Simulation summary

MS2 run on hexagonal Mn2Cu3Ge (space group P63/mmc, #194) (remark: not the ground state) finished: net magnetic moment μ = 1.35 μB/atom
HSE06 run on tetragonal MnPtCu2 (space group P4/mmm, #123), at 5 GPa finished: net magnetic moment μ = 1.19 μB/atom
HSE06 run on tetragonal CaCoNiGe2 (space group I-4m2, #119), -3% biaxial strain in the (001) plane, other dimensions held finished: net magnetic moment μ = 0.22 μB/atom
HSE06 run on rhombohedral CuGa4MnSe8 (space group R3m, #160), +1.5% biaxial strain in the (0001) plane finished: net magnetic moment μ = 0.28 μB/atom
LDA+U run on cubic barium iron tantalate (Ba2FeTaO6) (space group Fm-3m, #225), spins 120° spiral finished: net magnetic moment μ = 0.00 μB/atom
PBEsol run on rhombohedral CsRb3Gd4S8 (space group R-3m, #166), on the lattice of CsRb3Gd4Se8 finished: net magnetic moment μ = 1.75 μB/atom
PBEsol run on monoclinic Sc4TiAsTe2 (space group P2/m, #10) (remark: not the ground state) finished: net magnetic moment μ = 0.35 μB/atom
vdW-DF run on tetragonal Fe4Co2PdNi (space group P4mm, #99) finished: net magnetic moment μ = 1.92 μB/atom
r²SCAN run on Fe3Ni5 (space group R-3m), at 7.5 GPa finished: net magnetic moment μ = 1.48 μB/atom
r²SCAN run on tetragonal Pb2Cr3As2O2 (space group I-4m2, #119), -1% biaxial strain in the (001) plane (remark: doubtful: it relaxed to a cell whose proportions differ from the given one's by over 8%) finished: net magnetic moment μ = 0.37 μB/atom
WC run on hexagonal GdPd2In3 (space group P6/mmm, #191) finished: net magnetic moment μ = 1.19 μB/atom
r2SCAN-L run on trigonal Co2ScO6 (space group P-31m, #162) finished: net magnetic moment μ = 0.33 μB/atom
PBEsol run on orthorhombic Pt7Ni5 (space group Pmm2, #25), +2% biaxial strain in the (010) plane, other dimensions held finished: net magnetic moment μ = 0.46 μB/atom
r²SCAN run on γ-manganese(II) sulfide, at 1 GPa (remark: not the ground state) finished: net magnetic moment μ = 2.50 μB/atom
HSE06 run on monoclinic Ti2Hf2O7 (space group C2/m, #12) finished: net magnetic moment μ = 0.18 μB/atom
r²SCAN run on rhombohedral Eu2PBr (space group R-3m, #166), +2% uniaxial strain along [11-20] finished: net magnetic moment μ = 3.49 μB/atom
PBEsol run on tetragonal ZrTiMn2Cu8Ga4 (space group I4/mmm, #139) finished: net magnetic moment μ = 0.48 μB/atom
HSE06 run on orthorhombic KNp2Te6 (space group Immm, #71), +1% biaxial strain in the (001) plane (remark: doubtful: the k-points may have missed a band edge, or a crossing of bands) finished: net magnetic moment μ = 0.78 μB/atom
r²SCAN run on trigonal Ba2EuSb2 (space group P-3m1, #164) finished: net magnetic moment μ = 1.40 μB/atom
PBEsol run on tetragonal Zr5Mn4Ru (space group P4/mmm, #123), on the lattice of Nb5Mn4Ru (remark: doubtful) finished: net magnetic moment μ = 0.14 μB/atom
r²SCAN run on cubic MnPtCoGe (space group F-43m, #216) finished: net magnetic moment μ = 1.50 μB/atom
PBEsol run on tetragonal MnCu2Sn (space group I4/mmm, #139) (remark: not the ground state) finished: net magnetic moment μ = 0.00 μB/atom [experiment: MnCu2Sn (Fm-3m): saturation moment per atom = 1.02 μB (printed as average moment per Mn atom)]
LDA run on Fe3Pt2PdNi6 (space group Pmm2) finished: net magnetic moment μ = 1.11 μB/atom
HSE06 run on hexagonal MgVN2 (space group P63/mmc, #194), on the lattice of MgMoN2 finished: net magnetic moment μ = 0.25 μB/atom